{"formula": "initially unpassivated rhodium (111) surface with bromine adsorbed to an areal density of 12.1 atoms/nm²", "case": "0.75 nm² cell", "xc": "r2SCAN+rVV10", "remark": "a rebuilt layer, which a real surface needn't reach; from a provisional projection; r2SCAN+rVV10's magnetism here may be an artefact", "average back-bond ICOHP to Rh before surface modification (bonds that stay intact, surface Rh that receives 1 added Br) [eV]": -1.27, "post-modification mean ICOHP of surviving Rh-Rh back bonds at surface Rh bonded to 1 added Br [eV]": -1.23}